Calculated properties

We ran GGA-PBEsol on the point defect V_P (q = 0) in Y3PO3 (P-1, No. 2) (28-atom cell) and found that its net spin magnetisation per cell is 0.998 μ_B and its maximum site-projected spin moment is 0.033 μ_B.
We ran r²SCAN on Mn substituting for Cu in CuIn3As2Te2 (P-4m2) (1 in 4) (remark: doubtful: the moment doesn't fit the electron count, so bands are partly filled on this k-mesh) and found that its net spin magnetisation per cell is 4.75 μ_B and its maximum site-projected spin moment is 4.444 μ_B.
When the point defect Fe_Si in C40 CrSi2 (1 in 18) is calculated with TM, the net spin magnetisation per cell is 4.002 μ_B and the maximum site-projected spin moment is 2.365 μ_B.
We ran LDA on the point defect Ta_Mg in bridgmanite (MgSiO3) (Pnma, No. 62) (1 in 8) (remark: doubtful: the moment doesn't fit the electron count, so bands are partly filled on this k-mesh) and found that its net spin magnetisation per cell is 1.471 μ_B and its maximum site-projected spin moment is 0.974 μ_B.
When the point defect Nb_In in 3R-CuInO2 (25% Nb) is calculated with GGA-PBEsol (remark: doubtful: the moment doesn't fit the electron count, so bands are partly filled on this k-mesh), the net spin magnetisation per cell is 1.264 μ_B and the maximum site-projected spin moment is 0.526 μ_B.
We ran GGA-PBEsol on the point defect Cl_S (next to 2 Hf and 1 Zr) in a sheet of HfZrTiS6 (5.56% Cl) and found that its net spin magnetisation per cell is 1 μ_B and its maximum site-projected spin moment is 0.190 μ_B.
When MnSn2 (I4/mcm) is calculated with GGA-PBEsol (remark: doubtful), the net spin magnetisation per cell is 16.33 μ_B.
When the point defect Al_Mn in Ruddlesden–Popper Ca3Mn2O7 (Cmc21, No. 36) (25% Al) is calculated with LDA (remark: not the ground state), the net spin magnetisation per cell is 7.998 μ_B and the maximum site-projected spin moment is 2.461 μ_B.
When the point defect Mn_Ag (site 1 of 3) in Ag6TaNbTe8 (P-4m2, No. 115) (1 in 12) is calculated with GGA-PBEsol, the net spin magnetisation per cell is 4 μ_B and the maximum site-projected spin moment is 3.493 μ_B.
When the point defect Co_Ru in RuTlF6 (R-3, No. 148) (1 in 4) is calculated with GGA-PBEsol (remark: doubtful: the moment doesn't fit the electron count, so bands are partly filled on this k-mesh), the net spin magnetisation per cell is 10.63 μ_B and the maximum site-projected spin moment is 1.674 μ_B.
When the point defect Ga_Ta (q = 0) in TaMnGa2 (P4/mmm, No. 123) (32-atom cell) is calculated with GGA-PBEsol (remark: doubtful), the net spin magnetisation per cell is 21.08 μ_B.
When a neutral Mo-on-Al antisite in Sr3Al2MoO9 (P-3m1) (45-atom cell) is calculated with r²SCAN, the net spin magnetisation per cell is 3 μ_B.
We ran r2SCAN+rVV10 on the point defect Ca_K in Rb2KNbO4 (I-42m, No. 121) (1 in 4) (remark: doubtful) and found that its net spin magnetisation per cell is 0.185 μ_B and its maximum site-projected spin moment is 0.021 μ_B.
When the point defect Bi_Se in MgTl2SiSe4 (I-42m, No. 121) (1 in 16) is calculated with HLE17, the net spin magnetisation per cell is 0.998 μ_B and the maximum site-projected spin moment is 0.361 μ_B.
When Sb substituting for In in Ni3In (P63/mmc) (1 in 6) is calculated with vdW-DF-cx (remark: doubtful), the net spin magnetisation per cell is 0.018 μ_B.
When the point defect V_Cs (q = 0) in Cs2CuMnCl6 (I4/mmm, No. 139) (30-atom cell) is calculated with GGA-PBEsol, the net spin magnetisation per cell is 11 μ_B and the maximum site-projected spin moment is 3.637 μ_B.
When Ge substituting for N (site 5 of 7) in In6AlN7 (R3m) (14.3% Ge) is calculated with HSE (remark: doubtful), the net spin magnetisation per cell is 0.125 μ_B and the maximum site-projected spin moment is 0.022 μ_B.
We ran LDA on the point defect As_O in rutile SnO2 (6.25% As) and found that its net spin magnetisation per cell is 0.926 μ_B and its maximum site-projected spin moment is 0.524 μ_B.
We ran r²SCAN on the point defect V_I (q = 0) (6-fold site) in Ba4BiI5 (Immm, No. 71) (30-atom cell) and found that its net spin magnetisation per cell is 1 μ_B and its maximum site-projected spin moment is 0.082 μ_B.
We ran r2SCAN+D3(BJ) on the point defect V_Mo (q = 0) (next to 6 Se) in WMo3Se7Te (Pm, No. 6) (24-atom cell) (remark: doubtful) and found that its net spin magnetisation per cell is 0.444 μ_B and its maximum site-projected spin moment is 0.116 μ_B.
When the point defect v_O (q = 0) (next to 1 V) in HfV2WO10 (P4, No. 75) (28-atom cell) is calculated with r²SCAN, the net spin magnetisation per cell is 2 μ_B and the maximum site-projected spin moment is 0.678 μ_B.
We ran GGA-PBEsol on the point defect Si_P in α-SrGeP2O8 (1 in 8) and found that its net spin magnetisation per cell is 0.955 μ_B and its maximum site-projected spin moment is 0.224 μ_B.
We ran GGA-PBEsol on the point defect V_Al (q = 0) (site 3 of 3) in Sc3InAl3N7 (Cm, No. 8) (42-atom cell) and found that its net spin magnetisation per cell is 1.016 μ_B and its maximum site-projected spin moment is 0.172 μ_B.
When the point defect Hg_Tl (site 1 of 2) in AcYTl2Se4 (P2/m, No. 10) (1 in 8) is calculated with MVS (remark: doubtful), the net spin magnetisation per cell is 0.988 μ_B.
We ran LDA on the point defect In_Pb in PbClBr (Pnma, No. 62) (1 in 8) and found that its net spin magnetisation per cell is 1 μ_B and its maximum site-projected spin moment is 0.343 μ_B.
When the point defect V_O (q = 0) (3-fold site) in beta-LiFePO4 (28-atom cell) is calculated with r2SCAN+rVV10, the net spin magnetisation per cell is 16 μ_B and the maximum site-projected spin moment is 3.565 μ_B.
When Ta substituting for Zr (site 2 of 2) in HfZr3O8 (I-42m) (1 in 12) is calculated with GGA-PBEsol (remark: doubtful: the moment doesn't fit the electron count, so bands are partly filled on this k-mesh), the net spin magnetisation per cell is 0.776 μ_B and the maximum site-projected spin moment is 0.521 μ_B.
We ran GGA-PBEsol on Cu substituting for Ni in BaNiO3 (P63mc) (1 in 6) and found that its net spin magnetisation per cell is 1 μ_B and its maximum site-projected spin moment is 0.401 μ_B.
When the point defect S_Cl in Cs2AgInCl6 (I4/mmm, No. 139) (1 in 18) is calculated with GGA-PBEsol, the net spin magnetisation per cell is 0.992 μ_B and the maximum site-projected spin moment is 0.452 μ_B.
When the point defect Se_Nb in orthorhombic KNbO3 (1 in 6) is calculated with GGA-PBEsol (remark: doubtful: the cell isn't fully relaxed), the net spin magnetisation per cell is 0.173 μ_B and the maximum site-projected spin moment is 0.035 μ_B.
When substitutional vanadium on the titanium site in Ag3TiF7 (R3m, No. 160) (1 in 4) is calculated with optB88-vdW, the net spin magnetisation per cell is 1 μ_B and the maximum site-projected spin moment is 0.979 μ_B.
When the point defect V_Al (q = 0) (site 2 of 2) in Al4ZrTiO10 (Amm2, No. 38) (48-atom cell) is calculated with r²SCAN, the net spin magnetisation per cell is 3 μ_B and the maximum site-projected spin moment is 0.685 μ_B.